Computed values

Within DFT (PBEsol), monoclinic ordered Ga2Si0.5Ge0.5O [C2, no. 5] is found to have a theoretical VBM–CBM gap of 0.00 eV.
Within DFT (r2SCAN), orthorhombic KAg3Cl5F [Amm2, no. 38] is found to have a theoretical VBM–CBM gap of 0.00 eV.